r²SCAN predicts that ScZrPt4Si2 (Amm2) has a Re ε_r at 633 nm wavelength of 15 and an ε_2 at 633 nm of 22.
r2SCAN+rVV10 gives BaCaZn (P4/nmm) a Re ε_r at 633 nm wavelength of -10 and an ε_2 at 633 nm of 10.
r²SCAN predicts that Rh5Zn4Ge (P4/mmm) has a Re ε_r at 633 nm wavelength of -1.8 and an ε_2 at 633 nm of 17.
r²SCAN gives AgIn4SnS8 (R3m) a Re ε_r at 633 nm wavelength of 6.9 and an ε_2 at 633 nm of 1.2.
r²SCAN predicts that SrAg6P2 (P4/mmm) has a Re ε_r at 633 nm wavelength of 0.94 and an ε_2 at 633 nm of 11.
r2SCAN+rVV10 predicts that BaAg2SiTe4 (I222) has a Re ε_r at 633 nm wavelength of 12 and an ε_2 at 633 nm of 1.4.
r²SCAN predicts that BaMg4Cu (Pmma) has a Re ε_r at 633 nm wavelength of -12 and an ε_2 at 633 nm of 16.
r²SCAN gives Sr2CuGe2Si (Fmmm) a Re ε_r at 633 nm wavelength of 12 and an ε_2 at 633 nm of 17.
r²SCAN gives BaPd2GeAs (I4/mmm) a Re ε_r at 633 nm wavelength of -2.4 and an ε_2 at 633 nm of 11.
r²SCAN predicts that Ti4PdCu (Cmmm) has a Re ε_r at 633 nm wavelength of -3.6 and an ε_2 at 633 nm of 28.
r²SCAN gives TaRh6In5 (Cmmm) a Re ε_r at 633 nm wavelength of 7.0 and an ε_2 at 633 nm of 20.
r²SCAN gives CaLa2Y2 (R-3m) a Re ε_r at 633 nm wavelength of -5.0 and an ε_2 at 633 nm of 21.
r²SCAN gives VW2Mo3 (Cmmm) a Re ε_r at 633 nm wavelength of -0.94 and an ε_2 at 633 nm of 27.
r²SCAN predicts that YAu2Al2 (P4/nmm) has a Re ε_r at 633 nm wavelength of -5.5 and an ε_2 at 633 nm of 11.
r²SCAN predicts that MoRu3 (P-6m2) has a Re ε_r at 633 nm wavelength of -4.8 and an ε_2 at 633 nm of 45.
r²SCAN predicts that MgNi3As2 (C2/m) has a Re ε_r at 633 nm wavelength of -1.8 and an ε_2 at 633 nm of 17.